DFT results

Formula, Space group, Functional, Computed least direct gap [eV], Density [g/cm³], Energy above competing phases [meV/atom]
lutetium aluminum gallium garnet (Al2Ga3Lu3O12), -, HSE, 5.71, 7.42, -7
NbNaO2, P6_3/mmc, r2SCANh, 2.41, 5.68, -97